First-principles data

Formula  Symmetry  Case  Method  Remark  Result  experimental value
5-layer stack of WSe2 in AbA BaB CbC BcB CbC stacking  -  sites labeled bottom to top, uppercase for anions and lowercase for cations  LDA  not checked against measurements  average electrostatic potential at the atoms of layer 2 relative to those of layer 1 (layers numbered from the bottom) 14.3 mV; average electrostatic potential at the atoms of layer 3 relative to those of layer 2 (layers numbered from the bottom) 62.6 mV; average electrostatic potential at the atoms of layer 4 relative to those of layer 3 (layers numbered from the bottom) 1.2 mV; average electrostatic potential at the atoms of layer 5 relative to those of layer 4 (layers numbered from the bottom) -13.1 mV  -
orthorhombic Hf$_{0.5}$Zr$_{0.5}$O$_2$(100) film on an amorphous SiO$_2$ substrate  -  O atom (bonded to 2 Hf at 1.99 to 2.54 Å and 1 Zr at 2.04 Å; 2.7 Å from the defect's centre; 3.1 Å into the orthorhombic Hf0.5Zr0.5O2 from the interface) at an O vacancy (charge -2; 5.7 Å into the orthorhombic Hf0.5Zr0.5O2 from the interface) in a stack  PBEsol ΔSCF on HSE06 geometries  atoms' shifts narrowly missed their lab check; one small model of the interface; the alloy is an ordered stand-in  core-level O 1s binding-energy shift (relative to the mean line inside the orthorhombic Hf0.5Zr0.5O2 without the defect) -0.84 eV; initial-state part of the O 1s shift (relative to the mean line inside the orthorhombic Hf0.5Zr0.5O2 without the defect) -0.61 eV; O 1s final-state shift relative to the mean line of the defect-free orthorhombic Hf$_{0.5}$Zr$_{0.5}$O$_2$ interior -0.23 eV  -
orthorhombic (Pca2_1) Hf$_{0.5}$Zr$_{0.5}$O$_2$(001) ferroelectric capacitor with W(110) electrodes at zero bias  -  8 cation planes thick, ordered alloy, bcc W strained to fit the film, single domain, polarization counted from cubic fluorite, with Si in place of all the outermost cations at its top interface  PBEsol on r2SCAN+rVV10 geometries  not checked against measurements; an interface reacted  change in mean electron barrier of both interfaces on polarization reversal (P$_{up}$ − P$_{down}$) -0.45 eV; energy per unit area for upward polarization relative to downward 0.14 J m⁻²  -
gaseous NbCl5(OH2)  -  name: aquapentachloroniobium  ωB97M-V//ωB97X-D3(BJ)  -  ΔE$_{relax}$ (cation, neutral geometry → cation geometry) -1.00 eV; change in anion energy upon geometry optimization from the neutral structure -0.43 eV  -
reaction dmap* + CH3OH* → Hdmap* + CH3O* on Ni(111)  -  Hdmap: 1-dimethylamino-2-propanol, dmap: 1-dimethylamino-2-propoxide  harmonic transition-state theory on RPBE//rev-vdW-DF2  -  lg(k$_f$/s⁻¹) at 200 °C, site-normalised, unit coverages 7.0; lg(k$_f$/s⁻¹) at 300 °C, site-normalised, unit coverages 7.8; lg(k$_f$/s⁻¹) at 400 °C, site-normalised, unit coverages 8.4; common logarithm of the rate constant of the back reaction in s⁻¹ per site, at 300 °C and unit coverages 8.6  -
NbSi2  P6422  (10-10) surface, outer planes as cut: Nb2/Si/Si2/Nb at depths of 0.0/0.8/1.4/2.1 Å  r2SCAN+rVV10//rev-vdW-DF2  not checked against measurements  electron work function 3.9 eV  NbSi2 (P6222): work function = 4.34 eV
MoSSe/WSe$_2$ heterobilayer with AbA CbC stacking (top layer S-Mo-Se from the bottom up)  -  stacking listed bottom to top, anions in uppercase, layers strained to a common in-plane lattice constant  LDA  not checked against measurements  E$_v$ vs. top-surface vacuum level -4.784 eV; conduction band minimum relative to the top vacuum level -3.949 eV  -
4H-SiC  P6$_3$mc  vanadium replacing silicon, 4H, site Si_k, q = -1, 2S = 2, n$_{def}$ = 1 × 10²⁰ cm⁻³, no phonon-carrier scattering, directional avg.  HSE06 (partly with r2SCAN force constants) + T-matrix and Boltzmann transport  the same calculation in r2SCAN missed its lab check on dopants that give free carriers; the defect's scattering is probably a little low; leaves out scattering by the defect's spin or reorientation; from a small supercell, whose images affect the defect strongly  relative lowering of the 300 K lattice thermal conductivity 50 %; Δ(1/κ) at 300 K 2.2 m K/kW  -
a-InGaZnO (In:Ga:Zn = 1:3:6)  -  O atom (neighbours Ga at 1.82 Å (which has 3 O), Zn at 1.88 Å (3 O), Zn at 1.94 Å (4 O); 3.16 Å from the defect) at an O vacancy holding one H (charge 0; as H on metal; the missing O was bonded to 1 Ga and 3 Zn; nearest metals Ga at 1.8 Å, Zn at 1.9 Å, Zn at 2.4 Å, Zn at 2.7 Å and Ga at 2.9 Å)  LAK on r2SCAN geometries  not checked against measurements; a learned potential made the glass; it may ionize in a larger cell; this form is never the stable one in HSE06  ¹⁷O a$_{iso}$ -80.0 MHz; smallest-magnitude principal component of the oxygen-17 hyperfine interaction -66.0 MHz; intermediate-magnitude principal value of the ¹⁷O hyperfine tensor -66.0 MHz; ¹⁷O hyperfine tensor eigenvalue of greatest magnitude -107 MHz  -
Li$_2$IrIn  F$\bar{4}$3m  structure optimized with r2SCAN  r2SCAN + Boltzmann transport with a constant mean free path  not checked against measurements  transverse Lorentz-force magnetoresistance Δρ/ρ (mean over three axes, B × MFP = 100 T nm) 0.55 %; transverse Lorentz-force magnetoresistance Δρ/ρ (mean over three axes, B × MFP = 1000 T nm) 20 %; orbital LMR at B × MFP = 100 T nm (mean of three axes) 0.23 %; orbital LMR at B × MFP = 1000 T nm (mean of three axes) 5.4 %  -
aqueous oxidation of the Si-Si bond of Si(OSiH3)2(SiH3)-SiH3 (a cluster model of silicon under its native oxide) by HO2⁻  -  3 additional explicit water molecules, 1 M etchant, stepwise oxidation  r2SCAN-D4/SMD//B3LYP-D4  this method missed its lab check; no saddle was found, so a constrained structure stands in for it  Gibbs energy of activation Δ‡G for TS1 measured from the isolated reactants (formation of the Si-O bond, 25 °C) 22.5 kJ/mol  -
alpha-quartz SiO2  P3221  As on Si's site next to B on Si's site, charge -1, spin 1/2, about C1 symmetry, nucleus: O with 1 B at 1.46 Å and 1 Si at 1.60 Å, 3.9 Å from the atom with the most spin  r2SCAN on HSE06 geometries  this charge is never the stable one  ¹⁷O quadrupolar coupling constant C$_Q$ -5.45 MHz; spin density integrated over the atom's Voronoi cell 0.032 electrons  -
amorphous Si3N4 with 4.3 NH2 and 4.3 NH per nm²  -  C atom (in C2H6In; bonded to 3 H and In; one of 2 alike) of reacted InMe3 (split into C2H6In (on N) and CH3 (on Si)), coverage 0.86 per nm²  PBEsol ΔSCF on r2SCAN+rVV10 geometries  its lab check passed, but had no case like this; one small patch, and a learned potential made the glass; the surface is metastable, as it has a lower form; other products may be lower  C 1s core ionization energy (relative to the vacuum level of the surface with no adsorbate, calibrated using one experimental peak) 288.08 eV  -
step in which adsorbed MoO$_2$I$_2$ and adsorbed Al react to give adsorbed MoO$_2$I and adsorbed AlI on Mo(110)  -  -  RPBE//rev-vdW-DF2  -  activation energy relative to the separately adsorbed reactants 0.70 eV  -
amorphous InGaZnO4 of low density (5.53 g/cm³)  -  O atom (bonded to 3 In at 2.11 to 2.13 Å), defect-free, quenched sample 7  LAK on r2SCAN geometries  such values missed their lab check; a learned potential made the glass  ¹⁷O quadrupolar coupling constant C_Q 4.87 MHz  -
Ru(0001), with a quarter layer of O in hcp hollows (2×2)  -  etch step *Ru + *OH + HF(g) → *Ru-F + H2O(g) (HF turning OH into H2O; once the site has reacted with 1 HF), surface area of 1.01 nm² per cell  RPBE//r2SCAN+rVV10  not checked against measurements; a better way to the gas may need less  E$_{des}$(product) 0.75 eV  -
gas-phase reaction V(OEt)4 + NH3 → V(NH2)(OEt)3 + EtOH  -  -  transition-state theory on PBE0-D3(BJ)  not checked against measurements; the barrier from the reactants' complex may be much higher  log10(k$_{obs}$/s⁻¹) under pseudo-first-order conditions, 100 Pa co-reactant, 200 °C -4.3; log10(k$_{obs}$/s⁻¹) under pseudo-first-order conditions, 100 Pa co-reactant, 300 °C -3.2; log10(k$_{obs}$/s⁻¹) under pseudo-first-order conditions, 100 Pa co-reactant, 400 °C -2.5  -
a-InGaZnO (In:Ga:Zn = 2:1:2)  -  Zn atom (bonded to 4 O at 1.93 to 2.09 Å), defect-free quenched configuration #4  HSE06 on r2SCAN geometries  such values missed their lab check; a learned potential made the glass  C_Q(⁶⁷Zn) -28.7 MHz  -
a-In-Ga-O (cation ratio In:Ga = 3:1)  -  In atom (neighbours O at 2.07, 2.11, 2.11, 2.19 and 2.25 Å; nearest metal In at 3.16 Å; 2.31 Å from the defect) at an O vacancy (charge +2; the missing O was bonded to 3 In; nearest metals In at 2.2 Å, In at 2.3 Å, In at 2.3 Å, In at 3.6 Å and In at 3.6 Å)  r2SCAN ΔSCF  not checked against measurements; a learned potential made the glass; without the cell's charged background, about 0.2 eV higher per unit of positive charge  In 3d XPS binding energy shift vs. the mean over In atoms in the defect-free film 0.27 eV  -
gas-phase reaction TaF4(OiPr) → TaHF4 + Me2CO  -  -  ωB97M-V//PBE0-D3(BJ)  not checked against measurements  298 K reaction enthalpy 213.5 kJ/mol; Δ$_r$G (298 K, 1 bar) 166 kJ/mol; Δ$_r$G (500 K, 1 bar) 131 kJ/mol; Δ$_r$G (700 K, 1 bar) 96 kJ/mol  -
wurtzite AlN alloyed with La at 33.3% of the cation sites  -  (0001) film, 0% biaxial strain, one Al$_{32}$La$_{16}$N$_{48}$ SQS, single-domain  LDA  not checked against measurements  e33 1.36 C/m2; e31 -0.89 C/m2; e15 -0.91 C/m2; e$_{31}$,f -1.50 C/m2  -
reaction of MoBr$_4$ with HI to form MoBr$_3$I and HBr in the gas phase  -  -  ωB97M-V//ωB97X-D3(BJ)  this method missed its lab check on transition metals' reaction enthalpies  ΔH$_r$(T = 298 K) 2.1 kJ/mol; Gibbs free energy change for the reaction at 100 °C and 1 bar -1.3 kJ/mol; Gibbs free energy change for the reaction at 200 °C and 1 bar -2.2 kJ/mol; Gibbs free energy change for the reaction at 300 °C and 1 bar -3.0 kJ/mol; Gibbs free energy change for the reaction at 400 °C and 1 bar -3.8 kJ/mol  -
ZrO$_2$ (polar orthorhombic, No. 29) doped with Sc and V on 3.12% and 3.12% of the cation sites respectively  -  zero stress, single Zr$_{30}$ScVO$_{64}$ SQS, single domain, axis 1 ∥ long axis, axis 3 ∥ P (fluorite reference)  r2SCAN+rVV10  not checked against measurements  piezoelectric coefficient d$_{33}$ -2.4 pm/V; piezoelectric coefficient d$_{31}$ -4.8 pm/V; piezoelectric coefficient d$_{32}$ -3.3 pm/V; piezoelectric coefficient d$_{15}$ -5.1 pm/V; piezoelectric coefficient d$_{24}$ 8.9 pm/V; film piezoelectric modulus d33,f under substrate clamping, along c -4.73 pm/V  -
cod adsorbed on Si-terminated IrSi(011) (axes b < a < c)  -  cod: 1,5-cyclooctadiene  optB88-vdW//rev-vdW-DF2  the same calculation in rev-vdW-DF2 missed its lab check  adsorption energy ΔE$_{ads}$ (exothermic negative) -1.67 eV; formation energy w.r.t. CH$_4$(g) + H$_2$(g) 6.45 eV  -